Computed values

a-SiO2 (4.1 OH/nm²), F atom (in F2Ge; bonded to Ge; one of 2 alike) of the adsorbed product of the step O-H* + O-GeF3* → (O)2GeF2* + HF (earlier: GeF4 binds at O-H and loses F as HF), surface coverage 0.69 nm⁻² by r²SCAN+rVV10 (remark: one small patch, and a learned potential made the glass; the surface is metastable, as it has a lower form; the product may have lower forms) => F–Ge bond length 1.69 Å, z coordinate relative to the highest non-hydrogen atom of the slab without adsorbate 2.0 Å